Computed values

PET-MAD-S 1.6 (machine-learned potential) run on Mg2SnGeAs4 (I-4, tetragonal) finished: G_Hill = 25.11 GPa, VRH-averaged elastic modulus E = 65.21 GPa, elastic modulus C11 = 78.03 GPa, elastic modulus C12 = 42.54 GPa, elastic modulus C13 = 43.96 GPa, elastic modulus C33 = 69.07 GPa
PET-OMAD-S (machine-learned potential) run on indium gallium aluminum phosphide (In3GaAlP5) (Imm2, orthorhombic) finished: G_Hill = 34.15 GPa, VRH-averaged elastic modulus E = 88.25 GPa, Voigt-Reuss-Hill Poisson ratio ν_VRH = 0.292, HV (empirical estimate) = 5.157 GPa, longitudinal wave velocity of the polycrystalline aggregate = 5.224 km s⁻¹, polycrystalline shear wave velocity = 2.832 km s⁻¹